First-principles data

Li3Sb (Fm-3m), +1.6% uniaxial strain along [110], other dimensions held by PBEsol+D3 => hole mass (harmonic mean over directions) 0.268 m_e, energy relative to the unstrained cell 1.256 meV/atom, uniaxial stress, positive in tension 1.489 GPa
spinel dimagnesium silicate by r2SCAN meta-GGA (remark: doubtful) => hole mass (harmonic mean over directions) 2.596 m_e
GaAl2NP2 (P3m1) by r2SCAN+rVV10 => hole mass (harmonic mean over directions) 0.318 m_e
beta-cristobalite silicon(IV) oxide (I4̄2d) by PBE+D3 => hole mass (harmonic mean over directions) 3.249 m_e
Sr₂ZnN₂ (I4/mmm) by rev-vdW-DF2 (remark: doubtful) => hole mass (harmonic mean over directions) 0.764 m_e
GeSiC₂ (R3m) by DFT (PBEsol) (remark: doubtful: the gap is so narrow that the bands may be inverted) => hole mass (harmonic mean over directions) 0.392 m_e
LiAsCl₆ (R3̄) by DFT-LDA => hole mass (harmonic mean over directions) 0.674 m_e
antifluorite Li2Se (Fm-3m), at 4 GPa by r2SCAN+SOC => hole mass (harmonic mean over directions) 0.568 m_e
zinc-blende GaP (F-43m), at 1 GPa by DFT (PBE) => hole mass (harmonic mean over directions) 0.218 m_e [lab value: GaP (F-43m) at ambient pressure: hole mass 0.6 m_e (weighted average)]
BeTe (F-43m) by DFT (PBE) => hole mass (harmonic mean over directions) 0.284 m_e
YScGaN3 (P3m1) by rVV10 => hole mass (harmonic mean over directions) 0.640 m_e
B1 barium monosulfide by DFT (PBEsol) => hole mass (harmonic mean over directions) 0.545 m_e, shear modulus (Hill average) 26.07 GPa, Young's modulus (Hill average) 65.94 GPa, elastic constant C11 104.8 GPa, elastic constant C12 17.61 GPa
InBN₂ (P4̄m2) by DFT (PBEsol) => hole mass (harmonic mean over directions) 0.294 m_e, shear modulus (Hill average) 114.5 GPa, Young's modulus (Hill average) 292.6 GPa, elastic constant C11 399.9 GPa, elastic constant C12 73.41 GPa
rock-salt NaBr (Fm-3m) by r2SCAN meta-GGA => hole mass (harmonic mean over directions) 1.014 m_e
InGaAlP₃ (P3m1) by r2SCAN+D3(BJ) => hole mass (harmonic mean over directions) 0.276 m_e, shear modulus (Hill average) 45.88 GPa, Young's modulus (Hill average) 116.5 GPa, elastic constant C11 152.1 GPa, elastic constant C12 52.54 GPa
InAlSb₂ (P3m1) by RPBE => hole mass (harmonic mean over directions) 0.110 m_e